Calculated properties

compound, space group, method, ε_1 at 633 nm, imaginary dielectric function ε_2(633 nm)
calcium ruthenium silicide CaRuSi3, I4mm, DFT (r2SCAN), -9.1, 18
Ca2Ag2Ga intermetallic, C2/m, DFT (r2SCAN), -9.2, 13
calcium yttrium scandium selenide Ca3Y3ScSe8, R-3m, r²SCAN+rVV10, 3.8, 0.67
lanthanum rhodium iridium silicide La2RhIr3Si4, P-4m2, DFT (r2SCAN), 5.5, 15
Sr2AuAl7 intermetallic, P-4m2, DFT (r2SCAN), 2.8, 29
Hf2Cu intermetallic, C2/m, DFT (r2SCAN), -4.4, 23
Ra4AsBr4, C2/m, r²SCAN+rVV10, 3.0, 0.61
Ba2MgPd4In3 intermetallic, P-4m2, DFT (r2SCAN), -11, 12
lithium strontium germanide Li2Sr2Ge3, Cmcm, DFT (r2SCAN), 7.1, 7.0
Y2MgPd5Zn2 intermetallic, P4/mbm, DFT (r2SCAN), -9.3, 14
Mg2In2Bi, P4/mbm, r²SCAN+rVV10, -30, 15
HfZrCSb, P63mc, DFT (r2SCAN), -5.7, 19
LaNi3PdGa intermetallic, P2/m, DFT (r2SCAN), -7.7, 22
Sr2GaSn3 intermetallic, Pmm2, DFT (r2SCAN), 1.4, 16
Y3Ru2Hg intermetallic, P4/mmm, DFT (r2SCAN), -0.74, 15
calcium lanthanum selenide CaLaSe2, I41/amd, r²SCAN+rVV10, 1.7, 2.8
Sr4Pt2Cu intermetallic, R-3m, DFT (r2SCAN), 2.7, 11
RuCuZn2, Fm-3m, DFT (r2SCAN), -3.0, 15
VAl2 intermetallic, I41/amd, DFT (r2SCAN), 2.1, 17
Ca6AgGa2 intermetallic, P42/mnm, DFT (r2SCAN), -11, 13
La4Pt2In5 intermetallic, P2/m, DFT (r2SCAN), -5.5, 15
La3Zn2In intermetallic, Cmmm, DFT (r2SCAN), -4.6, 22
scandium hafnium titanium nitride Sc3HfTi2N6, C2/m, DFT (r2SCAN), -1.4, 2.0
yttrium zinc germanide Y3Zn3Ge2, Cmcm, DFT (r2SCAN), 4.5, 18
Mg4Ir7Si6, Im-3m, DFT (r2SCAN), 9.5, 13
LaY5Rh6, Immm, DFT (r2SCAN), -3.9, 10
Y2RuSn, P4/mmm, DFT (r2SCAN), 1.4, 23
Ta3B4, Immm, DFT (r2SCAN), -3.0, 19
MnCo2GaN, P4/mmm, DFT (r2SCAN), 5.2, 17
Ti3WGa2 intermetallic, P4/mmm, DFT (r2SCAN), 8.1, 27
silver fluoride Ag3F, Pmm2, DFT (r2SCAN), 0.75, 5.6
Ni2PtZn, P4/mmm, DFT (r2SCAN), -8.8, 21